First-principles data

Mo4 Nb3 W2(10-10) slab [No. 164] by DFT (r2SCAN) => specific surface energy 3.2 J/m^2